When LaMgPd2 [Pmmn] is calculated with DFT-r2SCAN, the ε2^inter(3 eV) is 11 and the ε2^inter(5 eV) is 5.8.
When La3Pd3Ga8 [No. 71] is calculated with DFT-r2SCAN, the ε2^inter(3 eV) is 14 and the ε2^inter(5 eV) is 8.3.